Simulation summary

Formula  Space group  Theory  Remark  Result  experiment
MoOCl2  C2/m  r2SCAN+rVV10  -  heat of formation -1.57 eV atom⁻¹  formation enthalpy -126 kcal/mol, or -1.37 eV/atom (298 K)
MgScN  P4/nmm  r2SCAN  -  net magnetization 0.00 μB/atom  -
Mn3SiBi2  P-6m2  r2SCAN+rVV10  -  heat of formation 0.00 eV atom⁻¹  -
VMoF8  C2/m  r2SCAN+U+rVV10  the magnetic order is undecided  maximum on-site magnetic moment 1.54 Bohr magnetons; magnetic polarization J 0.23 T; energy change from FM to the most stable non-FM ordering 0.0 meV per magnetic atom  -